At the PBEsol level, Si substituting for Co at the Σ3 (112)[1-10] symmetric tilt grain boundary in fluorite CoSi2 (GB solute coverage = 0.96 atoms nm⁻²) (remark: not checked against measurements) shows an E$_{seg}$ at the most stable site vs. the same site type in bulk CoSi$_{2}$ (negative if bound) of -0.52 eV.